First-principles data

When the BaCuSb(11-20) surface (space group P6_3/mmc) (6.8 Å slab) is calculated with N12-SX, the electron affinity (EA) is 2.54 eV.

When Se substituting for Te (site 1 of 3) in Cd2Hg2STe3 (space group Pmm2) (1 in 12) is calculated with GGA-PBEsol, the ΔE_sub is -0.23 eV.

We ran HSE06 hybrid DFT on a neutral Pd vacancy in Pd2Te3 (space group R-3m) (in the tellurium-rich limit, using a cell of 35 atoms) (remark: doubtful: it includes the strain energy of another functional's geometry) and found that its defect formation enthalpy ΔHf is 0.03 eV.

When a neutral Mo vacancy (site 3 of 3) in Mo3S6Te2W (space group Pm) (pure-element reservoirs, 24-atom supercell) is calculated with rVV10, the defect formation enthalpy ΔHf is 4.50 eV.

We ran GGA-PBEsol on a neutral Li vacancy (4-fold site) in Br5Li3Tl2 (space group C2/m) (pure-element reservoirs, 30-atom supercell) and found that its defect formation enthalpy ΔHf is 3.57 eV.

We ran PET-MAD-S 1.6 (machine-learned potential) on a neutral Zn vacancy (5-fold site) in Sr2Zn3Ga5 (space group P-4m2) (30-atom cell, from the pure elements) and found that its defect formation enthalpy ΔHf is 1.16 eV.

When a neutral Zn vacancy (10-fold site) in Sc2PdZn5 (space group P21/m) (32-atom cell) is calculated with HSE06 hybrid DFT, the density of states N(E) averaged over approximately EF ± 0.4 eV is 0.406 states/eV per atom.

When the AsLa2Pd2Si(11-20) surface (space group P-6m2) (10.7 Å slab) is calculated with r2SCAN+SOC, the workfunction is 3.69 eV.

When neutral interstitial F in In2N6Sc3Y (space group P3m1) (pure-element reservoirs, 48-atom supercell) is calculated with mBEEF (remark: doubtful: it includes the strain energy of another functional's geometry), the defect formation enthalpy ΔHf is 0.55 eV.

When a neutral Ta vacancy in Ir4Mg3Ta (space group P4/mmm) (32-atom host supercell) is calculated with r2SCAN meta-GGA, the density of states N(E) averaged over approximately EF ± 0.4 eV is 0.406 states/eV per atom.

When the (11-20) surface of Ru2Ni2Cu3 (space group R3m) (3.9 Å film) is calculated with HISS (remark: doubtful: it includes the strain energy of another functional's geometry), the surface energy is 1.31 J m-2.

We ran r2SCAN+SOC on the BrF2K3(1 0 0) surface (space group Immm) (4.3 Å slab) and found that its ionization potential is 5.50 eV.

We ran vdW-DF3-opt1 on a W-for-Ta substitution in Co3CuNbTa (space group R3m) (1 of 4 replaced) and found that its density of states N(E) averaged over approximately EF ± 0.4 eV is 1.347 states/eV per atom.

When the GeSiTi4(1 0 1) surface (space group P4/mcc) (7.7 Å slab) is calculated with DFT-LDA, the workfunction is 3.72 eV.

We ran HSEsol on PtPd5Cu6 (space group Cmmm) and found that its calculated E_gap is 0.00 eV.

We ran GGA-PBEsol on the MgNiSc(1 0 1) surface (space group P4/mmm) (9.1 Å slab) and found that its surface energy is 1.53 J m-2.

When the HgSSe2Zn2(0 1 0) surface (space group Imm2) (4.0 Å slab) is calculated with r2SCAN meta-GGA, the calculated smallest valence-to-conduction band gap at the same k-point is 1.891 eV.

We ran HSE06 hybrid DFT on a Pd-for-Ir substitution (12-fold site) in B2Hf3Ir5 (space group P4/mbm) (5% Pd doping) and found that its density of states N(E) averaged over approximately EF ± 0.4 eV is 0.213 states/eV per atom.

We ran r2SCAN meta-GGA on chromium metal (space group Pm-3n) and found that its a-axis lattice constant is 4.509 angstrom, its theoretical density is 7.533 g/cm3, its mean NN distance is 2.321 angstrom and its shortest interatomic distance d_min is 2.255 angstrom. Experimentally, Cr (Pm-3n) has a = 4.588 Å (Cr3Si type) and a density of 7.152 g/cm³ (Cr3Si type).

We ran PBEsol+D3(BJ) on neutral P on the N site (site 1 of 2) in As3Ga7N2P2 (space group P1) (pure-element reservoirs, 28-atom supercell) (remark: doubtful: it includes the strain energy of another functional's geometry) and found that its defect formation enthalpy ΔHf is -0.10 eV.

We ran r2SCAN meta-GGA on the Co2Ru3(10-10) surface (space group P-3m1) (9.1 Å slab) (remark: doubtful: it includes the strain energy of another functional's geometry) and found that its surface energy is 2.54 J m-2.

We ran rev-vdW-DF2 on a neutral Sn vacancy (site 4 of 4) in Sn4S7Te (space group Pm) (24-atom cell, from the pure elements) (remark: doubtful: it includes the strain energy of another functional's geometry) and found that its defect formation enthalpy ΔHf is 2.68 eV.

When a Li-for-Te substitution in tellurium trioxide (space group R-3c) (1 of 8 replaced) is calculated with vdW-DF2, the net magnetic moment of the simulation cell (spin only) is 5 Bohr magnetons and the max. atomic spin moment ms is 0.541 Bohr magnetons.

We ran GGA-PBEsol on a Hg-for-In substitution in Ga2In6O8Pt (space group Fm-3m) (1 of 12 replaced) and found that its net magnetic moment of the simulation cell (spin only) is 1 Bohr magnetons and its max. atomic spin moment ms is 0.042 Bohr magnetons.